DFT results

* Hf2Mo3Cr [R-3m]: DFT-r2SCAN Hf 5d projected DOS at the Fermi level (states/eV per Hf atom) 0.46, Mo 4d projected DOS at the Fermi level (states/eV per Mo atom) 0.46, Cr 3d projected DOS at the Fermi level (states/eV per Cr atom) 0.69
* C<sub>10</sub>H<sub>18</sub>N<sub>2</sub>O<sub>5</sub> [P2<sub>1</sub>, No. 4]: r2SCAN+rVV10 N 2p orbital occupancy per atom 3.8, occupied N 2p band centre relative to the VBM -6.09 eV
* Ir<sub>3</sub>MnBa<sub>2</sub>O<sub>12</sub> [R-3m, No. 166]: DFT-r2SCAN average spin moment per Mn atom including induced moments 2.01 μ_B
* IrMg<sub>2</sub>H<sub>7</sub> [R-3m, No. 166]: DFT-r2SCAN effective hole mass parallel to the ab plane 2.5 mₑ, hole effective mass along [001] 1.6 mₑ